Simulation summary

formula & symmetry & case & theory & result \\
\hline
Rb6RhF12 & P-1 & - & r2SCAN meta-GGA & μ_0M_s 0.065 T \\
orthorhombic SrP8N14 & #63 & conduction electrons & r2SCAN + spin-orbit coupling & thermopower S with 1e+18 carriers/cm³ at room temperature -505 μV/K; thermopower S with 1e+19 carriers/cm³ at room temperature -308 μV/K; thermopower S with 1e+20 carriers/cm³ at room temperature -127 μV/K; thermopower S with 1e+21 carriers/cm³ at room temperature -35 μV/K \\
orthorhombic Na2PtSe2 & #36 & V_Se, site 4a at 0 0.05 0.26 & DD-RSH-CAM & (+/0) defect level above the top of the valence band 0.75 eV; (+/0) defect level below the bottom of the conduction band 1.63 eV; (0/−) defect level above the top of the valence band 1.97 eV; (0/−) defect level below the bottom of the conduction band 0.41 eV; (−/2−) defect level above the top of the valence band 2.11 eV; (−/2−) defect level below the bottom of the conduction band 0.27 eV \\
orthorhombic YScCo2Al & #44 & - & r2SCAN + spin-orbit coupling & orbital moment of Co with magnetisation in the [−0.56 1 0] direction 0.058 Bohr magnetons; orbital moment of Al with magnetisation in the [−0.56 1 0] direction 0.003 Bohr magnetons; Co orbital moment for magnetization along [310] 0.053 Bohr magnetons; Al orbital moment for magnetization along [310] -0.004 Bohr magnetons \\